r2SCAN+U+rVV10 run on CsZnTiCl6 [C2] finished: hole mass along the b-axis = 41 m_e